DFT results

- gas-phase reaction Mo(CO)5(PMe3) → Mo(CO)4(PMe3) + CO: PBE0-D3(BJ) length of the Mo-C bond to the dissociating ligand before dissociation 2.038 Å, total Mayer-Wiberg bond order to the leaving ligand 0.83, relaxed force constant (1/compliance constant) of the scissile bond 215 N/m, Q_Bader(L), L = leaving ligand, reactant geometry -0.28 e, electronic dissociation energy to frozen fragments 201 kJ mol⁻¹
- the gas-phase reaction Mo(CO)5(PH3) → Mo(CO)4(PH3) + CO: PBE0-D3(BJ) length of the Mo-C bond to the dissociating ligand before dissociation 2.042 Å, total Mayer-Wiberg bond order to the leaving ligand 0.82, relaxed force constant (1/compliance constant) of the scissile bond 211 N/m, Q_Bader(L), L = leaving ligand, reactant geometry -0.26 e, electronic dissociation energy to frozen fragments 196 kJ mol⁻¹